Calculated properties

HSE06 ΔSCF on r2SCAN+rVV10 geometries predicts that a surface Zr atom (bonded to 6 O, and to F of the adsorbate; 1.6 Å below the adsorbate-free surface's top heavy atom) beside intact adsorbed BF3 on hydroxylated monoclinic ZrO$_{2}$($\bar{1}$11) surface (4.5 bridging OH/nm²) (areal coverage of 0.75 per square nanometer) (remark: its lab check passed, but had no case like this; its calibration, in a metal, may not carry over; a bond of the surface opens; less sure for a transition metal in a compound) has an E$_{B}$(Zr 3d5/2) (adsorbate-free surface E$_{vac}$ = 0, calibrated to one experimental line) of 186.40 eV.